r2SCAN+D3(BJ)-ATM gives Sc2RhGa8 (P4/mmm) a mean density of states in a window of roughly ±0.4 eV centred on EF of 0.300 states/eV per atom.

OFR2 gives substitutional niobium on the hafnium site (Nb_{Hf}) in Sc3HfPd4 (#166) (1 of 4 replaced) a mean density of states in a window of roughly ±0.4 eV centred on EF of 0.793 states/eV per atom.

optB88-vdW gives the neutral selenium vacancy (V_{Se}) (site 3 of 4) in WTiMo2Se8 (#44) (24-atom supercell) a mean density of states in a window of roughly ±0.4 eV centred on EF of 0.415 states/eV per atom.

r2SCAN+SOC gives the neutral ruthenium vacancy (V_{Ru}) (site 1 of 2) in Y5Ru2Au (#69) (32-atom supercell) a mean density of states in a window of roughly ±0.4 eV centred on EF of 0.803 states/eV per atom.

r2SCAN meta-GGA predicts that substitutional chlorine on the tellurium site (Cl_{Te}) in Pd7SnP2Te2 (#139) (1 of 4 replaced) (remark: doubtful: the average over energy may be far from the value at the Fermi level itself, and can even change the other way) has a mean density of states in a window of roughly ±0.4 eV centred on EF of 0.383 states/eV per atom.

GGA-PBEsol gives a neutral vanadium-on-germanium antisite in VW4Ge2Si8 (#42) (45-atom supercell) a mean density of states in a window of roughly ±0.4 eV centred on EF of 0.256 states/eV per atom.

HSE06 hybrid DFT predicts that Mo3PtSe4Te4 (#160) has a mean density of states in a window of roughly ±0.4 eV centred on EF of 0.189 states/eV per atom.

HSE06 hybrid DFT gives Y6RhZn5 (#65) a mean density of states in a window of roughly ±0.4 eV centred on EF of 0.523 states/eV per atom.

GGA-PBEsol predicts that Sr2Pt4NiSi3 (#115) has a mean density of states in a window of roughly ±0.4 eV centred on EF of 0.683 states/eV per atom.

OFR2 predicts that Mg2Sc2RhAg3 (#139) has a mean density of states in a window of roughly ±0.4 eV centred on EF of 0.588 states/eV per atom.

GGA-PBEsol predicts that a neutral Mo vacancy (site 3 of 4) in NbMo15 (Pm-3m) (32-atom cell) has a mean density of states in a window of roughly ±0.4 eV centred on EF of 0.629 states/eV per atom.

DFT-LDA predicts that substitutional germanium on the antimony site (Ge_{Sb}) in Ti4C2SbP (#187) (1 of 4 replaced) has a mean density of states in a window of roughly ±0.4 eV centred on EF of 0.464 states/eV per atom.

r2SCAN meta-GGA predicts that Pt3PdCoNiSi6 (#6) has a mean density of states in a window of roughly ±0.4 eV centred on EF of 0.148 states/eV per atom, a Hill-averaged shear modulus GH of 79.02 GPa, an E_Hill of 208.2 GPa, a ν_VRH of 0.317, a polycrystalline longitudinal sound velocity of 5.403 km s⁻¹ and an aggregate shear-wave velocity VS of 2.795 km s⁻¹.

HSE06 hybrid DFT gives substitutional copper on the ruthenium site (Cu_{Ru}) in RuCoNi2 (#187) (doped with 25% copper) (remark: doubtful: the cell isn't fully relaxed) a mean density of states in a window of roughly ±0.4 eV centred on EF of 0.327 states/eV per atom, a spin polarization P close to the Fermi level of -2.32 %, a M_tot per cell of 16.58 μ_B and a max. atomic spin moment ms of 2.279 μ_B.

revTPSS gives substitutional lead on the ruthenium site (Pb_{Ru}) in Ba3ZrRu2O9 (#194) (1 of 4 replaced) a mean density of states in a window of roughly ±0.4 eV centred on EF of 0.439 states/eV per atom.

HSE06 hybrid DFT predicts that Ca substituting for Mg in MgLa2Cu4Si3 (P-4m2) (1 in 4) has a mean density of states in a window of roughly ±0.4 eV centred on EF of 0.344 states/eV per atom.